Calculated properties

According to RPBE//r2SCAN+rVV10, the reaction Zn(NH2)2* → Zn vacancy + Zn(NH2)2(g) at a top Zn atom (originally bonded to 4 F and 1 O) on fluorinated wurtzite ZnO(10-10), with 11.9 F per nm² (1.34 nm² cell) (remark: not checked against measurements; the surface is metastable, as it has a lower form) has a desorption energy of the volatile etch product of 2.11 eV.

According to PBE0-D3(BJ)//ωB97X-D3(BJ), gaseous NiCp2 (name: bis(cyclopentadienyl)nickel) has an ionisation energy (vertical) of 6.77 eV.

At the r2SCAN with semicore states level, an O atom (bonded to 2 Ga and 1 Zn at 1.82 to 2.03 Å) in non-crystalline In–Ga–Zn oxide with [In]:[Ga]:[Zn] = 1:1:2 (defect-free, quenched sample 5) (remark: such values missed their lab check; a learned potential made the glass) shows an oxygen-17 quadrupolar coupling C_Q of 5.32 MHz.

According to DD-RSH-CAM, W on Al's site in α-AlF3 [R-3c] (remark: spin-orbit coupling matters here, and is left out; less sure for a partly filled d or f shell; a charge may not be stable; an unsure finite-size correction; the host's gap may be too wide) has a (4−/5−) defect level above the top of the valence band of 15.48 eV and a (4−/5−) defect level below the bottom of the conduction band of 0.04 eV.

At the r2SCAN molecular dynamics level, one impact of a neutral 25 eV He atom on p(2×2)-reconstructed clean Si(100) with buckled dimers (incident along the normal, on a line that passes 1.79 Å from Si at the top and 0.84 Å from Si 1.4 Å below the top, slab at 0 K, depths below the host's highest atom, negative above it) (remark: one trajectory, not a mean) shows a projectile's kinetic energy 12.4 fs into the simulation of 15.96 eV, a projectile's kinetic energy 14.8 fs into the simulation of 14.45 eV, a projectile's kinetic energy 47.7 fs into the simulation of 2.97 eV, a projectile's kinetic energy 55.9 fs into the simulation of 10.32 eV, a projectile's kinetic energy 142.7 fs into the simulation of 1.63 eV and a projectile's kinetic energy 252.4 fs into the simulation of 1.34 eV.

According to rev-vdW-DF2, splitting of Ir(PF3)2* into co-products Ir(PF3)* and PF3* on the (111) face of iridium (remark: the saddle has no imaginary mode on a rigid slab) has an Ir-P bond length in the transition state (breaking bond) of 2.87 Å, a net adsorbate charge at the transition state from Bader analysis of 0.09 e and a ΔE_ZPE‡ for the forward reaction of -0.01 eV.

According to r2SCAN+rVV10, a free-standing (001) slab of polar orthorhombic (Pca21) ZrO2 with 12 cation layers (polar axis c, with 2 H2O taken up on each face and 1 × (H⁺ taken off on the positive face and H⁺ added on the negative face) per 27 Å² cell) (remark: not checked against measurements) has a polar displacement at the film centre normalised to bulk, projected on the bulk polarisation direction of 108 %, an in-plane polar displacement of cations relative to anions at the film centre (magnitude) of 0.002 Å and a cation off-centering with respect to the anion sublattice in the middle of the film, toward the positive face of 0.313 Å.

According to r2SCAN ΔSCF, amorphous In-Ga oxide (In:Ga = 2:1) (defect-free, quenched sample 1) (remark: such values missed their lab check; a learned potential made the glass) has an avg. O 1s − In 3d BE separation shift (sample minus In2O3 crystal) of 0.06 eV and an offset of the mean oxygen 1s minus gallium 2p binding-energy difference from the crystalline beta-Ga2O3 value of -0.36 eV.

At the DD-RSH-CAM level, Na on the C site in silicon carbodiimide nitride [Aea2] (remark: this charge state isn't settled) shows a dNN(Na–N) at q = +3 of 2.46 Å, a Δr(Na) from the lattice site, q = +3 of 2.82 Å, a dNN(Na–N) at q = +2 of 2.51 Å, a Δr(Na) from the lattice site, q = +2 of 2.17 Å, a dNN(Na–N) at q = +1 of 2.37 Å and a Δr(Na) from the lattice site, q = +1 of 2.35 Å.

According to DD-r2SCAN + one-dimensional multiphonon theory with HSE06 coupling, B on the Hf site in monoclinic hafnium dioxide [P21/c] (net spin 1 μB at charge 0 and 0 μB at charge -1) (remark: it has rearranged away from the named sites; the host also self-traps holes; from an extrapolated curve; near or past the s-wave limit, so it only shows fast capture; such values missed their lab check badly, and real capture can be far faster) has a direct nonradiative multiphonon hole capture cross section at T = 300 K, initial charge state -1 of 2.5e-13 cm².

At the RPBE on rescaled r2SCAN geometries level, an unsupported Ø 1.06 nm nanowire with [100] axial orientation, made of rhodium silicide [P213] (32 atoms per repeat, as Rh16Si16) (remark: this method missed its lab check on elements' work functions) shows a Φ of 4.63 eV.

According to ωB97M-V/C-PCM//B3LYP-D4, the Ge(GeH3)2(OH)–H + HF reaction in water (Ge–H cleavage, germanium cluster model) (3 further explicit waters, etchant at 1 mol/L, direct path with no adduct) (remark: this method missed its lab check) has a ΔG(separated reactants → reactant complex) at 25 °C of 25.3 kJ/mol, a Gibbs energy of activation Δ‡G from separated reactants (germanium–fluorine bond formation, germanium–hydrogen bond cleavage and hydrogen transfer, T = 25 °C) of 129.0 kJ/mol and a Gibbs free energy of the product complex relative to the separated reactants at 25 °C of 0.3 kJ/mol.

According to transition-state theory on CCSD(T)//PBE0-D3(BJ), the gas-phase reaction Rh(EtCp)(C2H4)2 + NH3 → Rh(NH2)(C2H4)2 + EtCpH (remark: not checked against measurements; the saddle lies below the separated products; the barrier from the reactants' complex may be much higher) has a log10 of the effective first-order rate constant in s⁻¹ for 100 Pa of coreactant at 200 °C of -16.8, a log10 of the effective first-order rate constant in s⁻¹ for 100 Pa of coreactant at 300 °C of -13.5 and a log10 of the effective first-order rate constant in s⁻¹ for 100 Pa of coreactant at 400 °C of -11.1.

At the DD-PBE0 on HSE06 geometries level, a N vacancy next to a H interstitial defect in disilicon dinitride oxide [Cmc21] (charge +1, spin 1/2, about C1 symmetry) (remark: this charge is never the stable one) shows a combined contribution of all hydrogen atoms to the net spin magnetisation of 0.21 electrons, a combined contribution of all nitrogen atoms to the net spin magnetisation of 0.20 electrons, a combined contribution of all oxygen atoms to the net spin magnetisation of 0.07 electrons and a combined contribution of all silicon atoms to the net spin magnetisation of 0.52 electrons.

At the detailed balance with unit sticking on rev-vdW-DF2 level, C2H6 adsorbed on Si-terminated IrSi(011) (axes b < a < c) (remark: this method missed its lab check on binding energies) shows a common logarithm of the desorption rate coefficient k_des in s⁻¹ at 200 °C of 11.6, a common logarithm of the desorption rate coefficient k_des in s⁻¹ at 300 °C of 11.9 and a common logarithm of the desorption rate coefficient k_des in s⁻¹ at 400 °C of 12.0.

At the HSE06 (relaxed in HSE06) level, O_i in amorphous Ga2O3 (at a site where it rests at charge 0 as a peroxide ion, with O bonded to Ga at 1.88 Å, Ga at 2.08 Å, and O bonded to Ga at 1.88 Å, Ga at 2.01 Å) (remark: a learned potential made the glass; not checked against measurements, and a related check on crystals missed; one site in one model; a lower form of another sort isn't counted) shows an effective electron correlation energy (U) of -0.85 eV.

According to harmonic transition-state theory on optB88-vdW//rev-vdW-DF2, the reaction Ti(CH3CH(CH3)O)2* + H* → Ti(CH3CH(CH3)O)* + CH3CH(CH3)OH* on Si-terminated C54-TiSi2(111) (remark: the same calculation in rev-vdW-DF2 missed its lab check on barriers; the saddle is only one stage's, and another may be higher; DFT didn't follow the whole path) has a 200 °C forward rate constant per site at unit coverages, log10(k/s⁻¹) of 0.1, a 300 °C forward rate constant per site at unit coverages, log10(k/s⁻¹) of 2.5, a 400 °C forward rate constant per site at unit coverages, log10(k/s⁻¹) of 4.1 and a log10 of the backward rate constant in site⁻¹ s⁻¹ at 300 °C and unit coverages of 11.2.

At the r2SCAN+rVV10 level, supported Ta_2 cluster on bare β-phase Mo2N(001) (lowest form found, unreacted with the surface) (remark: this method missed its lab check; rests on an intact structure that is metastable against reacting with the surface; the slab's magnetism may be an artefact) shows a cluster binding energy per atom vs. separated adatoms on the surface (positive = bound) of 0.30 eV, an E_detach (one atom to an isolated adatom) of 0.59 eV, a formation energy per metal atom (reference: bulk metal) of 1.73 eV and an E_bind per atom, free-atom reference (positive = stable) of 6.58 eV.

According to ωB97M-V//r2SCAN+rVV10, the reaction Al* + 3 F* + 2 CH4(g) → Al vacancy + AlF(CH3)2(g) + 2 HF(g) at a top Al atom (originally bonded to 3 F and 3 O) on fluorinated α-Al2O3(0001), θ(F) = 10.2 nm⁻² (in a rebuilt form of the surface, 1.37 nm² cell) (remark: r2SCAN+rVV10 missed its lab check on which materials etch; the starting site has a lower form; the surface has many rebuilt forms, and lower ones may exist) has an overall reaction energy per removed atom of 8.25 eV.

At the r2SCAN+rVV10 level, Sr/Hf co-substituted wurtzite GaN with cation-site fractions of 12.5% Sr and 12.5% Hf (stress-free, one quasi-random Ga36Sr6Hf6N48 cell) shows an average AIM (Bader) charge of Ga of 1.63 e, an average AIM (Bader) charge of Hf of 2.32 e, an average AIM (Bader) charge of Sr of 1.44 e and an average AIM (Bader) charge of N of -1.69 e.

According to r2SCAN+rVV10, tetrakis(dimethylamido)zirconium adsorbed on a full inhibitor layer of butanethiol (bound by BuSH → C4H9S* + ½ H2; 6.1 per nm²), less one molecule per cell, on bare Cu(111) (1.48 nm² cell) has a min. d(H···H) between adsorbate and inhibitor of 2.02 Å, a height of the precursor Zr atom above the topmost heavy atom of the undisturbed layer of 2.3 Å and a total Bader charge of the adsorbed molecule of 0.02 e.

At the ωB97M-V//r2SCAN+rVV10 level, MeCHO adsorbed on amorphous SiO2 with 2.1 OSiMe3 and 2.1 OH per nm² (coverage 0.69 per nm², reacted: C3H7O (with CH3 from the surface, on Si)) (remark: not checked against measurements; one small patch, and a learned potential made the glass; the surface is metastable, as it has a lower form; other products may be lower) shows a reactive adsorption energy from the gas (negative if exothermic) of -1.88 eV.

At the r2SCAN-D4/SMD//B3LYP-D4 with no outer waters level, the reaction [Cr(H2O)6]³⁺ + H2PO4⁻ ⇌ [Cr(H2PO4)(H2O)5]²⁺ + H2O in aqueous solution (ligand, in any protonation state: phosphate) (remark: the same calculation in ωB97M-V/SMD missed its lab check; the method's mean absolute error on like measurements is 8.8 log units) shows a log stability constant (log₁₀ K) at 25 °C of 12.1.

According to RPBE//rev-vdW-DF2, the reaction Al(hfac)(CH3)2* → Al(CH3)2* + hfac* on Ru(0001) (hfac: hexafluoroacetylacetonate) (remark: this method puts whole depositions too far uphill) has a reaction energy at infinite separation of the adsorbed species of 0.53 eV.

At the r2SCAN+rVV10 level, interstitial H in monoclinic As2Se3 [P21/c] shows a dNN(H–Se) at q = +1 of 1.52 Å and a dNN(H–As) at q = -1 of 1.56 Å.

At the LAK + Boltzmann transport with a constant mean free path level, Ta4AlC3 MAX phase (r2SCAN structure) (remark: the same calculation in r2SCAN missed its lab check) shows an apparent carrier density 1/(e·abs(⟨RH⟩)) at 295 K of 1.18 ×10²² cm⁻³ and a Hall mobility μH at 295 K per nanometer of mean free path of 3.25 cm2/V·s.

At the PBEsol ΔSCF on r2SCAN geometries level, an O atom (bonded to 2 Ti at 2.02 to 2.19 Å and 2 Zr at 2.14 to 2.23 Å; 1.6 Å into the orthorhombic Hf0.5Zr0.5O2 from the electrode's outer plane that the polarization points away from) in a stack of orthorhombic Hf0.5Zr0.5O2 between TiN(111) electrodes with 5.6 more O per nm² (remark: atoms' shifts narrowly missed their lab check; one small model of the interface; the oxide has a head-to-head domain wall; the shift's zero is unsure by a few tenths of an eV) shows an O 1s core-level shift relative to the mean binding energy in orthorhombic Hf0.5Zr0.5O2 3 to 5.5 Å from the metal of -1.02 eV, an initial-state part of the O 1s shift (relative to the mean line 3 to 5.5 Å from the metal in the orthorhombic Hf0.5Zr0.5O2) of -0.50 eV and a final-state (screening) part of the O 1s shift (relative to the mean line 3 to 5.5 Å from the metal in the orthorhombic Hf0.5Zr0.5O2) of -0.52 eV.

At the RPBE//rev-vdW-DF2 level, WAl5 [P6322] (remark: not checked against measurements) shows a temperature-dependent free energy of formation evaluated at 200 °C in the harmonic approximation of -0.126 eV/atom, a temperature-dependent free energy of formation evaluated at 300 °C in the harmonic approximation of -0.122 eV/atom and a temperature-dependent free energy of formation evaluated at 400 °C in the harmonic approximation of -0.117 eV/atom.

At the HISS level, oxygen vacancy (V_O) close to the interface between amorphous SiO2 and amorphous InGaZnO4 (3.1 Å into the amorphous InGaZnO4 from interface 2, total charge 0, reaction: the O vacancy + H2 → 2 H on its cations) (remark: one path at one site in one model; an end point may not be fully relaxed; the path dips below its end; not checked against measurements) shows an energy of the final state with respect to the neutral site plus free H2 of 0.09 eV.

At the r2SCAN+rVV10 level, one Ru atom on free-standing monolayer 1H-MoTe2 with O in place of one Te of the upper face (at the transition state for passing through) shows a h above the central plane of the sheet of -2.32 Å, a Bader charge on the Ru atom of -0.23 e, a site-projected moment of Ru (Hirshfeld scheme) of 1.09 μB, a net magnetic moment (spin) of 2 μB, a shortest Ru–Mo interatomic distance of 2.41 Å and a shortest Ru–Te interatomic distance of 2.49 Å.

According to HISS, a regular Ga-O bond near the interface of amorphous HfO2 on amorphous InGa3Zn2O8 (2.2 Å into the amorphous InGa3Zn2O8 from interface 1, total charge 0, reaction: Ga-O + NH3 → Ga-NH2 + H-O) (remark: one path at one site in one model; an end point may not be fully relaxed; the end is hardly a minimum; more than one step, with one saddle converged; the products have a lower arrangement; not checked against measurements) has a reverse energy barrier of 0.02 eV.

According to harmonic transition-state theory on RPBE//rev-vdW-DF2, the reaction CH3CNC(CH2)CH2* → CH2C(CH2)NCCH2* + H* on Al-terminated θ-CuAl2(001) (remark: the surface itself rearranges) has a log10 kf(200 °C) in s⁻¹ of 3.4, a log10 kf(300 °C) in s⁻¹ of 5.1, a log10 kf(400 °C) in s⁻¹ of 6.3 and a log10 of the backward rate constant in site⁻¹ s⁻¹ at 300 °C and unit coverages of 5.8.